First-principles data

r2SCAN+U+rVV10 predicts that Br₂H₆N₂Ni in C2/m has an electron band mass of 3.70 m0.

r2SCAN+U predicts that Mg30ZnNiO32 in P4/mmm has an elastic stiffness C11 of 311 GPa, an elastic stiffness C12 of 98.1 GPa, an elastic stiffness C13 of 98.0 GPa, an elastic stiffness C33 of 311 GPa, an elastic stiffness C44 of 152 GPa and an elastic stiffness C66 of 152 GPa.

r2SCAN+U predicts that Cl₆LiNa₂Ti in P1 has a valence band effective density of states N_v at 300 K of 5.1e+20 cm⁻³, a splitting between the top valence band and the next same-spin band of 1.63 eV and a magnitude of the VBM offset between spin channels of 1.71 eV.

DFT (r2SCAN) gives Sc2NiPtAs2 in Pm a formation enthalpy of -1.15 eV/atom.

r2SCAN+rVV10 predicts that C₁₀H₁₂MnO₄P in P-1 has a V_zz at the Mn nucleus of -0.99 ×10²¹ V/m², an asymmetry parameter η of the Mn EFG tensor of 0.88, a Mn NQCC (absolute value) of 7.86 MHz, a Mn NQR frequency ν_NQR (highest line) of 2.12 MHz, a V_zz at the P nucleus of 3.82 ×10²¹ V/m² and an asymmetry parameter η of the P EFG tensor of 0.65.

r2SCAN+rVV10 shifted to the HSE06 gap gives C13H8BrN3O in P-1 a RI at 589 nm (42° from the c axis) of 1.60, a real part of the refractive index at 589 nm with the electric field 51° off the b axis of 1.87 and a refractive index at 589 nm for light polarized at 31° to a of 2.44.

DFT (r2SCAN) predicts that LiAuCl₄ (lithium tetrachloroaurate) in C2/c has a mean Bader effective charge Q_B of Li of 0.91 e, a mean Bader effective charge Q_B of Au of 0.86 e and a mean Bader effective charge Q_B of Cl of -0.44 e.

r2SCAN+rVV10 predicts that Ag₂Au₃S₃ in C2 has a ρ × λ (worst axis) of 67.5 ×10⁻¹⁶ Ω m².

hybrid DFT (HSE06) predicts that CuIrS₄Sn in Imma has a calculated lowest direct bandgap of 1.54 eV, a calculated E_g^SOC of 1.55 eV and a calculated lowest direct bandgap including spin-orbit interaction of 1.55 eV.

DFT (r2SCAN) gives Pt₅Sc₄Sr in P4/mmm an interband imaginary permittivity ε″ at 0.5 eV of 35, an interband imaginary permittivity ε″ at 0.75 eV of 29, an interband imaginary permittivity ε″ at 1 eV of 39, an interband imaginary permittivity ε″ at 1.25 eV of 26, an interband imaginary permittivity ε″ at 1.5 eV of 21 and an interband imaginary permittivity ε″ at 2 eV of 7.8.

r2SCAN+U predicts that CaCr₂O₆ in C2/m has a hole effective mass along b of 1.1 m0.

r2SCAN+U gives Cr₄Mg₃O₂₄P₆ in P-1 an effective electron mass at 3° to the a direction of 2.4 m0 and an electron m* at 14° relative to [111] of 12 m0.

hybrid DFT (HSE06) gives BaSr2PbCl8 in Pmmm a calculated VBM–CBM gap of 5.43 eV.

r2SCAN+rVV10 gives Br₄TlY in C2/m a V_zz at the Tl nucleus of -9.36 ×10²¹ V/m², an asymmetry parameter η of the Tl EFG tensor of 0.84, a V_zz at the Y nucleus of -6.42 ×10²¹ V/m² and an asymmetry parameter η of the Y EFG tensor of 0.62.

DFT (r2SCAN) predicts that MoSb₂V₅ in P-4m2 has a plasma frequency ω_p of 2.85 eV, a root-mean-square Fermi velocity of 3.08 ×10⁵ m/s, a ρ_0λ product of 19.2 ×10⁻¹⁶ Ω m², a minimum plasma energy ħω_p of 2.74 eV, a maximum plasma frequency of 3.06 eV and a best-axis ρλ of 16.9 ×10⁻¹⁶ Ω m².

r2SCAN+rVV10 predicts that Bi₄Pd in P4/nbm has a Pd 4d orbital occupancy per atom of 9.3, an occupied Pd 4d band center relative to the Fermi level of -3.44 eV, a Bi 6s orbital occupancy per atom of 1.9, an occupied Bi 6s band center relative to the Fermi level of -10.94 eV, a Bi 6p orbital occupancy per atom of 3.0 and an occupied Bi 6p band center relative to the Fermi level of -3.05 eV.

DFT (r2SCAN) gives Hf₃MgN₆Sc₂ in C2/m a V_zz at the Mg nucleus of 0.03 ×10²¹ V/m², a V_zz at the Sc nucleus of 0.10 ×10²¹ V/m², an asymmetry parameter η of the Sc EFG tensor of 0.03, a Sc NQCC (absolute value) of 0.556 MHz and a Sc NQR frequency ν_NQR (highest line) of 0.119 MHz.

DFT (r2SCAN) predicts that Sc4SiSb in P21/m has a Fermi-level density of states of 0.68 per eV per atom.

DFT (r2SCAN) predicts that Ag₄InSb in F-43m has an Ag 4d orbital occupancy per atom of 9.8, an occupied Ag 4d band center relative to the Fermi level of -4.84 eV, an In 5s orbital occupancy per atom of 1.6, an occupied In 5s band center relative to the Fermi level of -4.64 eV, an In 5p orbital occupancy per atom of 2.0 and an occupied In 5p band center relative to the Fermi level of -3.62 eV.

r2SCAN+rVV10 gives NaVO₂(IO₃)₂·H₂O in P2₁ an incompressibility of 33 GPa.

r2SCAN+rVV10 gives ScCl₃ (scandium chloride) in R-3 a band-gap shift per unit pressure of -173 meV/GPa, a calculated hydrostatic deformation potential of the gap (dE_g/dlnV) of 2.71 eV, a calculated rate of change of the minimum vertical gap with the natural logarithm of volume of 1.16 eV and a hydrostatic bulk modulus of 15.7 GPa.

r2SCAN+rVV10 gives Na₂SiO₂(OH)₂·4H₂O in P-1 an incompressibility of 39 GPa.

DFT (r2SCAN) predicts that BaKO₄V in Pnma has a shortest V–O distance of 1.70 Å, a shortest Ba–O distance of 2.69 Å and a shortest K–O distance of 2.73 Å.

DFT (r2SCAN) gives SiTa₃ in I-4 a real part ε_1 of the complex permittivity for 633 nm light of 2.2 and an absorptive part ε_2 of the complex permittivity for 633 nm light of 25.